{"compound": "copper dialuminide", "space_group": "I4/mcm", "system": "ruthenium-on-aluminum substitution (Ru(Al))", "method": "RPBE", "remark": "not checked against measurements", "formation energy relative to that of Ru's most stable site (extreme Cu-rich limit, where a native defect costs no energy) [eV]": 0.56, "formation energy relative to that of Ru's most stable site (extreme Al-rich limit, where a native defect costs no energy) [eV]": 1.69, "formation energy relative to that of Ru's most stable site (chemical potentials midway between their two extremes) [eV]": 1.13}
{"compound": "SiH3(NMe2) adsorbed on amorphous SiO2 with 4.1 Si-CH3 per nm²", "system": "non-dissociative adsorption, θ = 0.69 nm⁻²", "method": "r2SCAN+rVV10", "remark": "one small patch, and a learned potential made the glass", "net Bader charge on the adsorbate [e]": 0.02, "vacuum level shift on adsorption [eV]": -0.09}
{"compound": "an isolated pair of neutral F and Se atoms", "system": "lowest electronic state found, relative to the separate atoms", "method": "scalar-relativistic CCSD(T)", "remark": "not checked against measurements", "interaction energy (0.15 Å apart) [eV]": 10195.5, "interaction energy (0.2 Å apart) [eV]": 5876.9, "interaction energy (0.25 Å apart) [eV]": 3778.1, "interaction energy (0.3 Å apart) [eV]": 2491.2, "interaction energy (0.35 Å apart) [eV]": 1689.1, "interaction energy (0.4 Å apart) [eV]": 1180.4}
{"compound": "bond scission in adsorbed NCCN to give 2 CN* on Rh(111)", "method": "RPBE//rev-vdW-DF2", "remark": "not checked against measurements", "reaction energy (each species adsorbed separately) [eV]": -0.34}